Computed values

compound	symmetry	case	functional	remark	result
Ti$_{8}$N$_{5}$	P$\bar{4}$m2	-	RPBE	−3.06 eV on another face	DFT (RPBE) adsorption energy for O* -2.80 eV
Pt$_{5}$Ge	C2/m	interstitial phosphorus atom	DFT-r2SCAN	-	binding energy (BE) of one additional P atom -0.22 eV; V(host + one P atom) − V(host) 22.1 Å3; change in total magnetic moment of the cell on adding one P atom 0.00 Bohr magnetons
Y$_{4}$Ni$_{3}$Bi$_{8}$	P$\bar{4}$2m	-	r2SCAN+rVV10	-	cell volume per atom 25 Å³/atom
Zr$_{5}$Sb$_{3}$	P6$_{3}$/mcm	(0001)-oriented surface	DFT-r2SCAN	-	E$_{surf}$ 1.2 J/m²